{"formula": "Ba4Mg3Ag (110)", "sg": "No. 123", "case": "11.9 Å film", "xc": "DFT-HSE06", "density of states within about 0.2 eV of the Fermi level [states/eV per atom]": 0.814}
{"formula": "Ni4Al", "case": "(001) film, about 7 Å thick, with Ga for the outermost Al", "xc": "DFT-HSE06", "remark": "doubtful: the cells may be in different spin or electronic states, so their differences needn't come from the stated change", "density of states within about 0.2 eV of the Fermi level [states/eV per atom]": 0.225, "spin polarisation near the Fermi level [%]": 26.18, "largest spin moment on one atom [μB]": 1.011}
{"formula": "hcp Sn (0001)", "case": "10.7 Å film", "xc": "DFT-PBEsol", "density of states within about 0.2 eV of the Fermi level [states/eV per atom]": 0.603}
{"formula": "Fe2Pt (001)", "sg": "No. 141", "case": "16.9 Å film", "xc": "EV93", "density of states within about 0.2 eV of the Fermi level [states/eV per atom]": 0.845, "largest spin moment on one atom [μB]": 2.987}
{"formula": "Mg2RhNiSb2 (010)", "sg": "No. 72", "case": "12.4 Å film", "xc": "HISS", "density of states within about 0.2 eV of the Fermi level [states/eV per atom]": 0.342}
{"formula": "NiAuAgIn2", "sg": "No. 156", "xc": "DFT-HSE06", "density of states within about 0.2 eV of the Fermi level [states/eV per atom]": 0.369}
{"formula": "SrCuGe (11-20)", "sg": "No. 187", "case": "12.5 Å film", "xc": "TM", "remark": "doubtful", "density of states within about 0.2 eV of the Fermi level [states/eV per atom]": 0.525}
{"formula": "Ca3Mg2In2", "case": "(001) film, about 10 Å thick (on the ordered crystal's own axes), with Li for the outermost Ca", "xc": "DFT-PBEsol", "density of states within about 0.2 eV of the Fermi level [states/eV per atom]": 0.669}
{"formula": "1T-TiSSe", "sg": "P3m1", "case": "sheet, 2 layers", "xc": "rev-vdW-DF2", "remark": "doubtful: the k-mesh, or the interpolation on it, may be too coarse", "density of states within about 0.2 eV of the Fermi level [states/eV per atom]": 0.284}
{"formula": "ZrIn2", "case": "film with its surfaces parallel to the (001) planes, about 14 Å thick, with Sn for the outermost In", "xc": "HISS", "density of states within about 0.2 eV of the Fermi level [states/eV per atom]": 0.388}
{"formula": "AsP", "sg": "R-3m", "xc": "BEEF-vdW", "density of states within about 0.2 eV of the Fermi level [states/eV per atom]": 0.138}
{"formula": "Sc2Co2Zn", "sg": "No. 71", "xc": "MGGAC", "density of states within about 0.2 eV of the Fermi level [states/eV per atom]": 0.628}
{"formula": "PuPt2Si2", "sg": "P4/nmm", "xc": "SOGGA", "remark": "not the ground state", "density of states within about 0.2 eV of the Fermi level [states/eV per atom]": 2.230, "spin polarisation near the Fermi level [%]": 76.04, "largest spin moment on one atom [μB]": 5.025}
{"formula": "DyCd2", "sg": "No. 191", "xc": "PBEsol+U+SOC", "density of states within about 0.2 eV of the Fermi level [states/eV per atom]": 0.689, "largest spin moment on one atom [μB]": 5.011, "largest orbital moment on one atom, in size [μB]": 2.791}
{"formula": "W2C", "case": "film with its surfaces parallel to the (11-20) planes, about 10 Å thick", "xc": "DFT-PBEsol", "density of states within about 0.2 eV of the Fermi level [states/eV per atom]": 0.619}
{"formula": "Pd6AuSb2", "sg": "C2/m", "xc": "DFT-r2SCAN", "density of states within about 0.2 eV of the Fermi level [states/eV per atom]": 0.414}
{"formula": "Co3Zn2Ge2", "case": "film with its surfaces parallel to the (0001) planes, about 13 Å thick (on the ordered crystal's own axes), with Ag for the outermost Zn", "xc": "DFT-PBEsol", "density of states within about 0.2 eV of the Fermi level [states/eV per atom]": 0.803}
{"formula": "MgNb2Rh3 (110)", "sg": "No. 123", "case": "6.2 Å film", "xc": "BEEF-vdW", "density of states within about 0.2 eV of the Fermi level [states/eV per atom]": 0.896}
{"formula": "BaZnAl3", "case": "(100) film, about 13 Å thick, with Mg for the outermost Zn", "xc": "HISS", "density of states within about 0.2 eV of the Fermi level [states/eV per atom]": 0.351}
{"formula": "RhZn2Al6", "sg": "No. 189", "xc": "HSE03", "density of states within about 0.2 eV of the Fermi level [states/eV per atom]": 0.270}
{"formula": "MgZrPtAg (110)", "sg": "No. 216", "case": "4.6 Å film", "xc": "DFT (LDA)", "density of states within about 0.2 eV of the Fermi level [states/eV per atom]": 0.871}
{"formula": "NiSnBi (11-20)", "sg": "No. 166", "case": "6.4 Å film", "xc": "DFT (LDA)", "remark": "doubtful", "density of states within about 0.2 eV of the Fermi level [states/eV per atom]": 0.723}
{"formula": "Ta4Nb5Rh (110)", "sg": "No. 123", "case": "9.2 Å film", "xc": "DFT-HSE06", "density of states within about 0.2 eV of the Fermi level [states/eV per atom]": 0.755}
{"formula": "NbTe2", "sg": "No. 187", "case": "two-dimensional crystal, 2 layers", "xc": "rVV10", "density of states within about 0.2 eV of the Fermi level [states/eV per atom]": 1.050}